compound  space group  functional  remark  relative energy vs. the Imm2 ordering with 36% heteroatomic pairs [meV per atom]
W2SeTe3  P3m1  r²SCAN+rVV10  doubtful: it includes the strain energy of another functional's geometry  5.246